Compound	Space group	Case	Functional	avg. distance from As to its 6 NNs [Å]	avg. distance from P to its 6 NNs [Å]
TaAsP	P2/m	1 + 1 superlattice	PBE	2.698	2.674